ordered Mg2In2.5Al0.5 in No. 123 / r²SCAN / states at the Fermi level 0.38 per eV per atom
FeTa2S6 in Cm / r2SCAN+rVV10 / bulk over shear modulus 1.76 / longitudinal sound speed 3.84 km/s / transverse sound speed 2.18 km/s / mean sound speed 2.43 km/s / Debye temperature 274 K / minimum lattice thermal conductivity 0.66 W/(m K)
Ba6RhS2Cl3 in No. 12 / r2SCAN+rVV10 / volume 32.6 Å³/atom
Ca2Ir3AgSn4 in No. 115 / r²SCAN / volume 22.1 Å³/atom
PbCdZnF6 in No. 163 / r²SCAN / distance to the next valence band 0.43 eV
Sr2Rh3CuSb4 in P-4m2 / r²SCAN / states at the Fermi level 0.49 per eV per atom
BiF4 in No. 141 / r²SCAN / interband ε2 (3 eV) 0.47 / interband ε2 (5 eV) 2.7
Sc5Ru6Sn in No. 65 / r²SCAN / elastic constant (C44) 61.3 GPa / elastic constant (C55) 59.6 GPa / elastic constant (C66) 84.6 GPa
Sr2AgAu4Ge3 in No. 115 / r²SCAN / mean Bader basin volume (Sr) 19.0 Å³ / mean Bader basin volume (Ag) 20.0 Å³ / mean Bader basin volume (Au) 25.5 Å³ / mean Bader basin volume (Ge) 19.4 Å³
Sr2ScZn3Sn4 in No. 115 / r²SCAN / calculated band gap 0.00 eV
Rb2TlInBr4 in No. 10 / r2SCAN+rVV10 / formation energy -1.38 eV/atom
PdCuAuIn in No. 216 / r²SCAN / reflectance (450 nm) 36 % / reflectance (550 nm) 52 % / reflectance (633 nm) 85 % / reflectance (650 nm) 90 %
tantalum(V) fluoride in No. 62 / r2SCAN+rVV10 / hole mass (along b) 4.1 m_e / hole mass (along a) 28 m_e / hole mass (along c) 44 m_e
NbTe4Br in No. 15 / r2SCAN+rVV10 / electrons per atom (filled shells, Nb 4d) 4.4 / electrons per atom (filled shells, Te 5s) 1.9 / band centre from the valence band top (filled shells, Te 5s) -10.95 eV / electrons per atom (filled shells, Te 5p) 4.0 / band centre from the valence band top (filled shells, Te 5p) -2.72 eV / electrons per atom (filled shells, Br 4p) 5.4
LaFe5Al7 in No. 44 / r²SCAN / plasma frequency 3.41 eV / rms Fermi velocity 3.64 ×10⁵ m/s / resistivity times mean free path 18.1 ×10⁻¹⁶ Ω m² / lowest plasma frequency 3.02 eV / highest plasma frequency 3.89 eV / resistivity times mean free path along best axis 15.0 ×10⁻¹⁶ Ω m²
VCr2Ru in No. 216 / r²SCAN / permittivity at 633 nm (ε1) 5.8 / permittivity at 633 nm (ε2) 39
C12H18Au2CuN6 in No. 4 / r2SCAN+rVV10 / shear modulus 5.4 GPa / Young's modulus 14.1 GPa / Poisson ratio 0.31 / density 2.88 g/cm³ / hydrostatic bulk modulus 10.8 GPa / universal anisotropy index 3.1
Zn2NiSbO6 in No. 11 / r2SCAN+U / elastic constant (C46) -3.9 GPa
CaTi4O8 in C2/m / r2SCAN+U / bulk modulus 93 GPa
FeRuS2 in No. 115 / r2SCAN+rVV10 / magnetic moment 0.00 μB/atom
In3UBr2Cl6 in No. 12 / r2SCAN+U / electron mass (at 11° from [10−1]) 0.35 m_e / electron mass (along b) 0.76 m_e / electron mass (at 32° from the normal to the ab plane) 5.1 m_e
BaCaAg3 in Cmcm / r²SCAN / states at the Fermi level per eV per atom of its element (Ba 5d) 0.65 / states at the Fermi level per eV per atom of its element (Ca 3d) 0.47 / states at the Fermi level per eV per atom of its element (Ag 4d) 0.026
MgGa2Te4 in I-42m / r2SCAN+rVV10 / electron effective mass 0.18 m_e
La6Mg23P in No. 225 / r²SCAN / interband ε2 (3 eV) 11 / interband ε2 (5 eV) 3.3